[PET-MAD-S 1.6 (machine-learned potential)] MgLi2SiSe4 [Pmn21, orthorhombic]: Voigt–Reuss–Hill shear modulus = 14.31 GPa, isotropic Young's modulus in the Voigt–Reuss–Hill (VRH) scheme = 37.80 GPa, isotropic Poisson ratio (VRH) = 0.321, longitudinal sound speed in the polycrystalline material = 4.018 km/s, S-wave velocity of the polycrystalline material = 2.064 km/s, Debye characteristic temperature from elastic data = 239.9 K
[MACE-MPA-0 (machine-learned potential)] ordered In0.5Ga0.5Te [I4/mcm, tetragonal], -1% uniaxial deformation along [100]: elastic strain energy = 0.235 meV per atom, σ_uniaxial (tensile > 0) = -0.241 GPa
[revTPSS] ScAlNb2O8 [P2] (remark: doubtful: it includes the strain energy of another functional's geometry): E_mix (ref. ScNbO4 and AlNbO4, both P2/c) = 20.92 meV per atom
[DFT (PBEsol)] Cu2SiTe3 [Cmc21, orthorhombic]: calculated smallest direct gap = 0.577 eV
[rev-vdW-DF2] In2BP3 [I-4m2, tetragonal] (remark: without LO-TO splitting): highest Γ-point phonon frequency = 594 cm-1
[DFT (PBEsol)] KAu2PSe4 [I222, orthorhombic]: average volume per atom = 26.9 Å3/atom
[DFT (PBEsol)] Sr2Au2Zn3Si3 [C2]: mean bond length at the Zn site for 4-fold coordination = 2.554 Å, mean bond length at the Si site for 4-fold coordination = 2.527 Å
[hybrid DFT (HSE06)] GaAlPSb [Pmc21, orthorhombic]: average volume per atom = 24.5 Å3/atom
[hybrid DFT (HSE06)] ordered Hg0.5Zn0.5Te [I-42d, tetragonal], under 4.5 GPa pressure: lattice parameter a = 6.186 Å, lattice parameter c = 12.29 Å, crystallographic density Dx = 7.363 g/cm³, average nearest-neighbor distance ⟨dNN⟩ = 2.632 Å
[PBEsol+DMFT] NbIr2Ga [I4/mmm, tetragonal]: largest paramagnetic-state d-shell local moment at long times = 0.091 μ_B, largest equal-time local magnetic moment of any d shell = 1.652 μ_B, quasiparticle mass enhancement 1/Z = 1.050
[DFT (r2SCAN)] chalcopyrite LiInTe2 [I-42d], +0.8% biaxial strain in the (110) plane (remark: without LO-TO splitting): highest Γ-point phonon frequency = 311 cm-1
[hybrid DFT (HSE06)] RbMg4P2As [P4/mmm, tetragonal], +1.2% uniaxial deformation along [100]: average volume per atom = 25.4 Å3/atom